* clean GaAs(001)-c(4×4)β, reaction H2Se(g) → SeH* + H* (dissociative adsorption) at the two atoms of one dimer (bare As and bare As), the dimer is the middle one of its block, 1.28 nm² cell: r²SCAN+rVV10 Se-As distance at the transition state (a bond that the reaction forms) 2.83 Å, H-As distance at the transition state (a bond that the reaction forms) 1.57 Å, Se-H distance at the transition state (a bond that the reaction breaks) 2.24 Å, lower bound on the transition state's imaginary frequency 462 cm-1
* adsorbed CH3 on θ-CuAl2(101) with mixed Al/Cu termination: RPBE//rev-vdW-DF2 (remark: the same calculation in rev-vdW-DF2 missed its lab check on binding energies) harmonic free energy of adsorption at 10 Pa (200 °C) -0.62 eV, harmonic free energy of adsorption at 10 Pa (300 °C) -0.40 eV, harmonic free energy of adsorption at 10 Pa (400 °C) -0.17 eV
* adsorbate-free Ir(111), band of the rock of CH3 bonded to C (mixed with the twist of CH2 bonded to C and Ir; the highest in wavenumber of 3 such; 2 modes per cell) at the reacting site after the step ZnEt* → Zn* + Et* (earlier: ZnEt2 dissociates at its bond to Et), in-plane cell area of 1.0 nm²: r²SCAN+rVV10 (remark: such values missed their lab check in r2SCAN+rVV10; noisy force constants; the product may have lower forms) harmonic wavenumber (intensity-weighted mean) 1223 cm-1, harmonic wavenumber with D in place of H 962 cm-1
* interstitial H near the interface of HfO2 on GaN(0001), 1.1 Å into the amorphous HfO2 from interface 1, the Ga face, (0001), of GaN against HfO2, bonded to 1 O at charge +1, bonded to 1 Ga + 1 Hf at charge -1: HSE (remark: one site in one model; the H stays a proton, with its electrons on the stack's own atoms; this method missed its lab check) isotropic Hf-177 hyperfine coupling of the atom with the most spin (charge state 0) 288.9 MHz
* the reaction SiCl4* → SiCl3* + Cl* on Co/Si-terminated CoSi(100) precovered with 13.7 Si per nm², 1.17 nm² cell: r²SCAN+rVV10//rev-vdW-DF2 (remark: the same calculation in rev-vdW-DF2 missed its lab check on clean surfaces' barriers; the saddle is mainly another motion than the bond's breaking; the slab's lower magnetic state isn't used) activation barrier from the adsorbed reactant 0.70 eV, energy of the transition state relative to the gas-phase reactant 0.25 eV
* the reaction Hf(N(CH3)2)2Cp(NH)* → Hf(N(CH3)2)2CpN* + H* on Hf/N-terminated HfN(100): optB88-vdW//rev-vdW-DF2 (remark: this method puts whole depositions too far uphill) reaction energy (each species adsorbed separately) 0.28 eV
* S_Si defect 5.4 Å beneath the Sc-terminated (010) surface of ScSi, c shortest, b longest axis (c < a < b): r²SCAN+rVV10 on rescaled rev-vdW-DF2 geometries (remark: the same calculation in rev-vdW-DF2 missed its lab check on pure metals; run without spin, though it may be magnetic) substitution energy (S taken from gaseous H2S minus H2, Si returned to solid Si) -0.52 eV
* HfF4(100) plus one HfF4 unit, reaction Hf* + 4 F* + 2 CH3OH(g) → HfF2(OCH3)2(g) + 2 HF(g) at the added Hf atom (originally bonded to 6 F), surface area of 1.52 nm² per cell: r²SCAN+rVV10 (remark: this method missed its lab check on which materials etch) overall reaction energy per atom removed 2.92 eV
* Si(100)-(2×1) with every dimer capped by one OH and one H, the OH groups aligned on one side of the row, O atom (in COS; bonded to C, and to Si of the surface) of reacted COS (inserted into a surface Si-Si bond), surface coverage 0.85 nm⁻²: HSE06 ΔSCF on r²SCAN+rVV10 geometries (remark: its lab check passed, but had no case like this; the surface is metastable, as it has a lower form; other products may be lower) core-level O 1s binding energy (from the vacuum level of the adsorbate-free surface, calibrated to one measured line) 536.74 eV
* bare Pnma-NiSi(010) (shortest cell edge along b), N atom (bonded to 2 C and Hf, and to Ni of the surface) of intact adsorbed HfCp(NMe2)3, surface coverage 0.44 nm⁻²: PBEsol ΔSCF on r²SCAN+rVV10 geometries (remark: not checked against measurements; the thin slab distorts; the surface is metastable, as it has a lower form) core-level N 1s binding-energy shift (relative to N bonded to 2 C and Hf in gaseous HfCp(NMe2)3, a mean over 3 such atoms, after adding the adsorbate-free surface's work function) 0.68 eV
* adsorbate-free Mo(110), C atom (bonded to H and 2 C, and to Mo of the surface; C-C 1.44 to 1.47 Å, C-surface Mo 2.17 Å; one of 3 alike) of intact adsorbed NiCp2, surface coverage 0.89 nm⁻²: r²SCAN+rVV10 (remark: partly dissociated, with a bond stretched by over 18%; at best metastable, as a reacted form is lower) bond length C-H 1.08 Å, height above the adsorbate-free surface's top heavy atom 2.2 Å
* V_In near the In0.5Ga0.5As/InP(001) interface, with the In0.5Ga0.5As pseudomorphic, 8.1 Å into the In0.5Ga0.5As from interface 1, site bonded to 4 As: HSE (remark: one site in one model; the defect moves or rebonds away from this site; this method missed its lab check) isotropic Ga-69 hyperfine coupling of the atom with the most spin (charge state 0) 810.3 MHz
* near-interface Hf_Si in the HfO2/Si(001) system, d = 0.4 Å into a-HfO2 from the lower Si(001) interface (interface 2), site bonded to 2×O + 2×Si: HSE (remark: one site in one model; includes a wider rearrangement of the stack; this method missed its lab check; includes rebonding) vertical level above valence band of Si (charge 0 to +1) 0.08 eV, relaxation energy after the vertical transition (charge 0 to +1) 0.32 eV, mass-weighted displacement ΔQ between the charge states (+1/0) 5.3 amu^½ Å
* baddeleyite-type hafnium oxide, lutetium-scandium pair (Lu_Hf–Sc_Hf), q = -1, S = 1/2, approximately C1 symmetry: HSE (remark: this charge is never the stable one) net spin on all the Hf atoms -0.01 electrons, net spin on all the Lu atoms 0.00 electrons, net spin on all the O atoms 1.03 electrons, net spin on all the Sc atoms -0.01 electrons
* the gas-phase ligand exchange Hf(N(CH3)2)3Cp + AlH3 → HfH(N(CH3)2)3 + AlH2Cp: PW6B95-D3(BJ)//ωB97X-D3(BJ) (remark: not checked against measurements) transition-state enthalpy at 298 K (relative to the separated reactants, singlet path, step 1 of 2) -18.4 kJ/mol
* C in Fd-3m, Pd on C's site, charge 0, spin 1, about C3v symmetry, nucleus: C with 3 C at 1.50 to 1.51 Å and 1 Pd at 1.85 Å, 1.85 Å from the atom with the most spin: r²SCAN on HSE06 geometries (remark: in a test radical the isotropic part was over 25% off the all-electron value) isotropic ¹³C hyperfine coupling a -6.31 MHz, axial ¹³C hyperfine coupling b (A∥ = a + 2b) -1.80 MHz
* 2H-MoSe2 (P63/mmc) with Tc on 4.17% of the Mo sites (6.7×10²⁰ cm⁻³), bulk layered crystal, periodic array of neutral dopants, at the undoped r2SCAN+rVV10 lattice, site symmetry mm2, no spin-orbit coupling: LAK on r²SCAN+rVV10 geometries (remark: not checked against measurements; another form is close in energy, and other methods may prefer it) computed mean energy of the majority-spin impurity band in the gap (above the valence band edge) 0.59 eV, computed bottom of the majority-spin impurity band in the gap (above the valence band edge) 0.45 eV, computed top of the majority-spin impurity band in the gap (above the valence band edge) 0.66 eV, filling of the majority-spin impurity band in the gap 100 %, share on Tc of the majority-spin impurity band in the gap 28 %, share on Tc's neighbors of the majority-spin impurity band in the gap 14 %
* acid hydrolysis with H3O⁺ of the Si–H bond of Si(SiH3)F2–H, a Si cluster model, in water, plus 3 explicit H2O, etchant conc. 1 M, proceeding associatively: ωB97M-V/SMD//B3LYP-D4 (remark: this method missed its lab check; the change with temperature is unreliable; probably too high, as the hydronium must stay beside the bond) Gibbs energy barrier at 80 °C (largest rise from the reactants or any minimum reached first) 113.2 kJ/mol, log10 of the Eyring rate per bond in s⁻¹ (80 °C, 1 mol/L of etchant) -3.9, Gibbs energy barrier at 160 °C (largest rise from the reactants or any minimum reached first) 129.6 kJ/mol, log10 of the Eyring rate per bond in s⁻¹ (160 °C, 1 mol/L of etchant) -2.7
* purple plague in Fm-3m, argon at an interstitial site (Ar_i), Ar partial pressure 1 bar, compound phases not considered: RPBE on rescaled r²SCAN geometries (remark: not checked against measurements) log10 of the solubility in Ar atoms per host atom (100 °C) -91.9, log10 of the solubility in Ar atoms per host atom (400 °C) -54.0, log10 of the solubility in Ar atoms per host atom (800 °C) -36.2
* trinickel aluminide in Pm-3m, Al randomly substituted for Ni, 12.0 per 100 lattice sites, i.e. 16% of the Ni sublattice, ferromagnetic initialization, static lattice, directionally averaged, two-current model: LDA + Kubo-Greenwood on PBEsol geometries (remark: spin-orbit coupling, which is left out, would probably raise it; any ferromagnetism of this host is weak, and may not be real) residual resistivity 138 μΩ cm, residual resistivity per defect concentration 11 μΩ cm per % of sites
* amorphous In-Ga-Zn-O (In:Ga:Zn = 2:1:2), O atom (bonded to 2 In, 1 Ga and 1 Zn; 2.86 Å from the defect) at an O vacancy holding one H (charge +1; as H on metal; the missing O was bonded to 2 Ga and 1 Zn; nearest metals Ga at 1.7 Å, Zn at 2.1 Å, Ga at 2.8 Å, Zn at 2.9 Å and In at 3.4 Å): LAK on r²SCAN geometries (remark: such values missed their lab check; a learned potential made the glass; includes a lasting rearrangement of the glass) quadrupole coupling C_Q of ¹⁷O 2.67 MHz
* zinc blende silicon carbide, silicon-site gold (Au_Si), 3C polytype, charge 0, spin 3/2, about Td symmetry, nucleus: Si with 4 C at 1.89 Å, 5.34 Å from the atom with the most spin, mean of 12 alike: HSE (remark: the isotropic part lacks core polarization) principal ²⁹Si hyperfine value (smallest in size) 0.39 MHz, principal ²⁹Si hyperfine value (middle in size) 0.51 MHz, principal ²⁹Si hyperfine value (largest in size) 0.55 MHz
* perovskite BaTiO3 with 1 Ca for Ba and 1 Zr for Ti in 8 formula units, one quasi-random cell, stress-free, space group R3m, pseudocubic axes a ≤ b ≤ c: PBEsol on r²SCAN+rVV10 geometries (remark: not checked against measurements) mean Born effective charge of Ti along a 6.01 e, mean Born effective charge of Ti along b 6.01 e, mean Born effective charge of Ti along c 6.01 e, mean Born effective charge of Zr along a 6.67 e, mean Born effective charge of Zr along b 6.67 e, mean Born effective charge of Zr along c 6.67 e
* amorphous form of Ga2O3, O atom (bonded to 4 Ga; 3.78 Å from the defect) at an O vacancy holding one H (charge -1; as H on metal; the missing O was bonded to 3 Ga; nearest metals Ga at 1.9 Å, Ga at 2.0 Å, Ga at 2.2 Å, Ga at 3.0 Å and Ga at 3.2 Å): r²SCAN (remark: such values missed their lab check; a learned potential made the glass; metals trap two of the electrons) quadrupole coupling C_Q of ¹⁷O -2.82 MHz, field-gradient asymmetry η 0.23